Simulation summary

Calculations on the reaction 2 MoOF4(g) + 2 NH3(g) → Mo(s) + MoO2F2(g) + N2(g) + 6 HF(g) with ωB97M(2) with measured sublimation enthalpies (remark: the same calculation in ωB97M-V missed its lab check) yield a reaction enthalpy at 298 K of 1.67 eV.

With ωB97M-V with measured sublimation enthalpies, we obtain for the reaction Ru(MeCp)2(g) + 24 N2O(g) → Ru(s) + 12 CO2(g) + 7 H2(g) + 24 N2(g) (remark: this method missed its lab check) a reaction enthalpy at 298 K of -71.75 eV.